[HSE] Ba2GaO3Br (space group P4/nmm): computed E_gap = 3.25 eV
[optB88-vdW] La1 N1 Pb1 (space group #129): enthalpy of formation = -0.96 eV/atom